DFT results

otherwise saturated Cl/Si(001)-(2×1) surface, reaction SiH3Cl(g) → SiH2Cl* + H* (dissociative adsorption) at the two atoms of one dimer (bare Si and bare Si), 2.36 nm² cell; RPBE//r2SCAN+rVV10 (remark: r2SCAN+rVV10 missed its lab check on barriers); ΔE‡ relative to the adsorbed reactants: 0.18 eV; transition state energy ETS referenced to the non-interacting reactants: 0.15 eV; Ea (reverse): 1.76 eV
SiO2(0001) (α-quartz, 9.7 geminal SiOH/nm²), etch step (*O)SiF3 + H2S(g) → *OH + SiF3(SH)(g) (H2S breaking the last Si-O back bond; once the site has reacted with 1 HF), 1.44 nm² cell; r2SCAN+rVV10 (remark: this method missed its lab check on barriers); reaction barrier measured from the adsorbed initial state: 1.86 eV; transition state energy ETS referenced to the free reactants: 1.41 eV; transition-state energy relative to the adsorbed products: 1.19 eV